First-principles data

tungsten selenide (WSe3) (space group P6/mmm) by SevenNet-l3i5 (machine-learned potential) => formation energy 0.24 eV/atom